We ran r2SCAN+rVV10 on a polar o-phase (Pca21) HfO<sub>2</sub> (010) film with 5 layers of metal ions and vacuum on both sides (polar axis [001], no adsorbates) (remark: not checked against measurements; it may have no barrier to the lower form; only metastable) and found that its effective coordination number (ECN) in cation layer 1, counting from the face with higher E<sub>vac</sub> is 5.4, its effective coordination number (ECN) in cation layer 2, counting from the face with higher E<sub>vac</sub> is 6.8, its effective coordination number (ECN) in cation layer 3, counting from the face with higher E<sub>vac</sub> is 6.2, its effective coordination number (ECN) in cation layer 4, counting from the face with higher E<sub>vac</sub> is 6.4 and its effective coordination number (ECN) in cation layer 5, counting from the face with higher E<sub>vac</sub> is 5.0.
We ran r2SCAN+rVV10 on a free-standing ZrO<sub>2</sub> slab (parent phase: monoclinic P21/c, orientation: (111), cation layers: 5) (adsorbate density 6 H<sub>2</sub>O/49 Å² on each face) (remark: not checked against measurements) and found that its mean effective coordination number CN_eff for cation plane 1 from the top surface and its counterpart from the bottom surface is 6.8, its mean effective coordination number CN_eff for cation plane 2 from the top surface and its counterpart from the bottom surface is 6.6 and its mean effective coordination number CN_eff for cation plane 3 from the top surface and its counterpart from the bottom surface is 6.7.
When a freestanding (001)-oriented rutile SnO<sub>2</sub> (P42/mnm) film 10 cation layers thick (clean surface) is calculated with r2SCAN+rVV10 (remark: not checked against measurements), the mean effective coordination number CN_eff for cation plane 1 from the top surface and its counterpart from the bottom surface is 4.0, the mean effective coordination number CN_eff for cation plane 2 from the top surface and its counterpart from the bottom surface is 5.9, the mean effective coordination number CN_eff for cation plane 3 from the top surface and its counterpart from the bottom surface is 6.0, the mean effective coordination number CN_eff for cation plane 4 from the top surface and its counterpart from the bottom surface is 6.0 and the mean effective coordination number CN_eff for cation plane 5 from the top surface and its counterpart from the bottom surface is 6.0.
When a substrate-free Hf<sub>0.5</sub>Zr<sub>0.5</sub>O<sub>2</sub> film 6 cation layers thick, cut parallel to the (001) plane of the antipolar Pbca crystal (bare slab with cations ordered in alternating Hf and Zr planes, Miller indices for a 10.0 × 5.2 × 5.1 Å cell) is calculated with r2SCAN+rVV10 (remark: not checked against measurements), the mean effective coordination number CN_eff for cation plane 1 from the top surface and its counterpart from the bottom surface is 5.0, the mean effective coordination number CN_eff for cation plane 2 from the top surface and its counterpart from the bottom surface is 6.7 and the mean effective coordination number CN_eff for cation plane 3 from the top surface and its counterpart from the bottom surface is 6.8.
We ran r2SCAN+rVV10 on a free-standing (100) film of 6 cation layers cut from rutile (P42/mnm) TiO2 (2×2 cell, with 1 NH3 taken up on each face per 54 Å² cell) (remark: not checked against measurements) and found that its mean effective coordination number CN_eff for cation plane 1 from the top surface and its counterpart from the bottom surface is 4.7, its mean effective coordination number CN_eff for cation plane 2 from the top surface and its counterpart from the bottom surface is 5.7 and its mean effective coordination number CN_eff for cation plane 3 from the top surface and its counterpart from the bottom surface is 5.8.
When a (100)-oriented freestanding β-Ga<sub>2</sub>O<sub>3</sub> (C2/m) film 6 cation layers thick (indexed on a 12.2 × 3.0 × 5.8 Å cell, 2×1 cell, with 1 × (O added as a peroxide) on each face per 35 Å² cell) is calculated with r2SCAN+rVV10 (remark: not checked against measurements), the mean effective coordination number CN_eff for cation plane 1 from the top surface and its counterpart from the bottom surface is 4.5, the mean effective coordination number CN_eff for cation plane 2 from the top surface and its counterpart from the bottom surface is 4.9 and the mean effective coordination number CN_eff for cation plane 3 from the top surface and its counterpart from the bottom surface is 4.9.
We ran r2SCAN+rVV10 on a free-standing (100) film of 12 cation layers cut from rock salt (Fm-3m) GaN (bare) (remark: not checked against measurements) and found that its mean effective coordination number CN_eff for cation plane 1 from the top surface and its counterpart from the bottom surface is 5.0, its mean effective coordination number CN_eff for cation plane 2 from the top surface and its counterpart from the bottom surface is 6.0, its mean effective coordination number CN_eff for cation plane 3 from the top surface and its counterpart from the bottom surface is 6.0, its mean effective coordination number CN_eff for cation plane 4 from the top surface and its counterpart from the bottom surface is 6.0, its mean effective coordination number CN_eff for cation plane 5 from the top surface and its counterpart from the bottom surface is 6.0 and its mean effective coordination number CN_eff for cation plane 6 from the top surface and its counterpart from the bottom surface is 6.0.
When a (100)-cut slab of θ-Al<sub>2</sub>O<sub>3</sub> (C2/m) with 6 cationic layers and vacuum on both sides (indexed on a 11.8 × 2.9 × 5.6 Å cell, 2×1 cell, with 1 × (O replaced by 2 F) on each face per 33 Å² cell) is calculated with r2SCAN+rVV10 (remark: not checked against measurements), the mean effective coordination number CN_eff for cation plane 1 from the top surface and its counterpart from the bottom surface is 4.2, the mean effective coordination number CN_eff for cation plane 2 from the top surface and its counterpart from the bottom surface is 4.9 and the mean effective coordination number CN_eff for cation plane 3 from the top surface and its counterpart from the bottom surface is 4.9.